DFT results

| crystal | symmetry | system | functional | remark | result |
|---|---|---|---|---|---|
| rock-salt hafnium carbide | Fm-3m | conduction electrons | r²SCAN + SOC | The undoped crystal's own electrons and holes change the coefficient by 10 μV/K or more up to 10²¹ per cm³ at 300 K, up to 10²¹ at 600 K and up to 10²¹ at 900 K, and the second set's often at heavier doping and lower temperature too. Those values hang on the overlap, and on giving electrons and holes the same relaxation time. r2SCAN can close a real gap. HSE06 gives these bands no gap | Seebeck coefficient at 600 K (doping 1e+18 per cm³) -19 μV/K; Seebeck coefficient at 600 K (doping 1e+19 per cm³) -19 μV/K; Seebeck coefficient at 600 K (doping 1e+20 per cm³) -19 μV/K; Seebeck coefficient at 600 K (doping 1e+21 per cm³) -20 μV/K |
| Ba2S4Ti | Pnma | temperature: 300 K | r²SCAN+rVV10 | - | frequency below which heat is carried (50%) 34 cm-1; frequency below which heat is carried (90%) 180 cm-1 |
| Lu2Zr2O7 | C2/m | - | r2SCAN meta-GGA | - | isochoric specific heat at 298 K 0.335 J/(g K) |
| F4GeMn | Pmn2_1 | - | r²SCAN+U | - | energy above hull 107 meV/atom; density 3.80 g/cm³ |
| Zn(NH3)CO3 | Pna2_1 | - | r²SCAN+rVV10 | - | vibrational free energy (50 K) 175 meV/atom; vibrational free energy (100 K) 174 meV/atom; vibrational free energy (200 K) 165 meV/atom; vibrational free energy (298 K) 152 meV/atom; vibrational free energy (600 K) 87 meV/atom; vibrational free energy (1000 K) -42 meV/atom |
| Ba4In6O13 | Iba2 | - | r2SCAN meta-GGA | signs depend on the cell's orientation | second-harmonic coefficient (d33) -3.15 pm/V; second-harmonic coefficient (d32) -2.00 pm/V; second-harmonic coefficient (d31) -0.28 pm/V |
| NiO6Pt2 | P-31m | - | r²SCAN+U | may be too low, without LO-TO splitting | highest phonon frequency 653 cm-1 |
| PdTiF6 | R-3 | - | r2SCAN meta-GGA | without LO-TO splitting | highest zone-center phonon frequency 626 cm⁻¹ |